Calculated properties

## an O vacancy with added F near the interface of SiO2 on the polar faces of GaN, 0.7 Å into the amorphous SiO2 from interface 1, the Ga face, (0001), of GaN against SiO2
HSE06 results
remark: one site in one model; this method missed its lab check
isotropic 69Ga hyperfine splitting constant of the atom bearing the most spin density, in the 0 charge state: 3246.9 MHz